Task: estimate the RPBE//rev-vdW-DF2 result for the reaction SiH3OH* → SiH2OH* + H* on Mo(110) (remark: it probably has a faster way to split).
Answer: activation energy from the adsorbed reactant 0.26 eV and Ea,app (from the gas-phase reactant) -1.65 eV

Task: estimate the optB88-vdW//rev-vdW-DF2 result for the elementary step CH2CC* + * → CHCC* + H* on Ru(0001) (remark: the same calculation in rev-vdW-DF2 missed its lab check).
Answer: activation energy from the adsorbed reactant 0.77 eV